Calculations on ilmenite-type SnTiO3 with r²SCAN+rVV10 with independent particles and HSE06's gap yield an ε∞ (IPA) of 5.44, a polarization-dependent absorption edge shift of 0.51 eV, a photovoltaic efficiency limit for an absorber thickness of 500 nm of 10.9 % and an absorption coefficient at 589 nm of 0.00 per μm. With linear response in PBEsol, we obtain for tetragonal Au3Lu2 in I4/mmm an electron-phonon interaction constant λ of 0.34. With r2SCAN, we obtain for half-Heusler CuMgSb a formation energy per atom of -0.3 eV atom⁻¹. With r2SCAN, we obtain for FeH in F-43m a magnetic moment per atom of 1.3 Bohr magnetons per atom. Experimentally, FeH (ε' (double hcp), P63/mmc) has a saturation moment per atom of 1.1 μB (0 K, approximate, x about 1). With r2SCAN, we obtain for SrZnGe in P63/mmc a minimum plasma frequency over all directions of 0.74 eV, an intraband plasma frequency maximised over crystal directions of 1.62 eV, a vF (rms) of 3.47 10⁵ m/s, a resistivity–mean free path product of 111.0 10⁻¹⁶ Ω m², a best-axis ρλ product of 85.4 10⁻¹⁶ Ω m² and a ρλ along the worst axis of 277.9 10⁻¹⁶ Ω m². Calculations on tetragonal AgLi4Cl5 in I4/mmm (temperature: 300, carriers: electrons, doping: 19) with r2SCAN yield an AMSET electron mobility along the second-best axis at room temperature of 16 cm²/Vs, a ratio of POP to total scattering rate for electrons in the pristine crystal at room temperature of 98 %, an intrinsic electron–polar-phonon scattering rate at room temperature of 264.1 per ps, an AMSET-calculated mobility at room temperature for an electron concentration of 10¹⁹ cm⁻³ of 24 cm²/Vs, an AMSET n-type conductivity at room temperature for n = 10¹⁹ cm⁻³ of 39 S/cm and a conduction-band deformation potential of 3.6 eV. Calculations on orthorhombic AuNaSe in Cmcm (start: r²SCAN) with GW (G₀W₀@r²SCAN) yield a theoretical VBM–CBM gap of 3.0 eV. Calculations on rhombohedral Bi2CaK4 in R-3m with r²SCAN+rVV10 yield a frequency of the lowest-lying optical mode of 39 cm-1, a top of the phonon spectrum at Γ with the LO–TO correction applied of 163 cm-1 and a vibrational frequency of calcium moving in phase with its own copies of 102 cm-1. With r2SCAN, we obtain for hexagonal NbKO2 in P63/mmc a ρ of 5.39 g/cm^3, an energy above the lowest-energy combination of other phases of 12 meV per atom and an E_coh of 5.57 eV atom⁻¹. Calculations on tetragonal AgMg2NaP in P4/nmm with r²SCAN+rVV10 yield a hyperbolic bandwidth of 0.00 eV, a chroma in the L*a*b* color space of 5, a L* value of 73, a red–green coordinate a* of -4, a b* value of 3 and a minimum plasma energy over polarizations of 1.94 eV. Calculations on alpha-BeCl2 in Ibam with r²SCAN+D3 yield a ρ of 2.02 g/cm^3 and an energy above the lowest-energy combination of other phases of 15 meV per atom. When it is measured, the density is 1.9 g/cm³ (orthorhombic). Calculations on hexagonal ZnPtSr2Ge2 in P-6m2 with r²SCAN+rVV10 yield an intraband plasma frequency maximised over crystal directions of 5.16 eV and a difference between the maximum and minimum plasma frequencies of 4.23 eV. With PBE, we obtain for trigonal LaLi2As2 in P-3m1 a magnetic moment per atom of 0.0 Bohr magnetons per atom. Calculations on LaLuCd2 in Fm-3m with linear response in PBEsol yield an electron-phonon interaction constant λ of 0.70. With r²SCAN, of the electrons alone, at long wavelengths, we obtain for orthorhombic Be4CuAs3 in Ibca an index of refraction (n) of 3.345 and a linear birefringence of 0.017. With r2SCAN, we obtain for ThNiH4 in F-43m a theoretical Eg^dir of 0.99 eV. Calculations on tetragonal K2GeBr6 in I4/m with r²SCAN+rVV10 yield a ρ of 3.89 g/cm^3, an energy above the lowest-energy combination of other phases of 34 meV per atom and an E_coh of 2.86 eV atom⁻¹. Calculations on orthorhombic TiHfSi2 in Amm2 with r2SCAN yield a ρ of 7.37 g/cm^3, an E_coh of 5.89 eV atom⁻¹ and a density of states at the Fermi level of 0.268 per eV per atom. With r2SCAN, we obtain for monoclinic Rh2Ru2Lu5La in Cm a magnetic moment per atom of 0.0 Bohr magnetons per atom. Calculations on NaHfF5 in Cmcm (gap: HSE06, wavelength: 589, thickness: 500) with r2SCAN yield a theoretical Kane energy at the minimum direct band gap of 0.09 eV. Calculations on monoclinic In2Se3 in P21/m (temperature: 300) with Boltzmann equation in PET-MAD, on a structure that the potential relaxed and DFT didn't yield a κC/(κP + κC) at room temperature (phonon BTE, ML potential) of 8 %, a 4-phonon scattering normalised by total scattering for heat-transporting modes at room temperature (phonon Boltzmann equation, MLFF) of 12 % and a cutoff MFP giving half of the total lattice thermal conductivity at room temperature by the BTE with a machine-learned force field of 14.2 nm. Calculations on tetragonal MnSrAsF in P4/nmm with r2SCAN yield an energy separation between the highest and second-highest valence bands at the VBM k-point of 0.00 eV, a minimum interband spacing to the next-higher band over near-edge electron states of 0.00 eV and a minimum VB1–VB2 splitting over states near the VBM of 0.00 eV. With r2SCAN, we obtain for rhombohedral NbCu3TeSe3 in R3m a static dielectric constant κ of 8. With r²SCAN, of the electrons alone, at long wavelengths, we obtain for hexagonal SmPO4 in P6222 an index of refraction (n) of 1.667 and a linear birefringence of 0.097.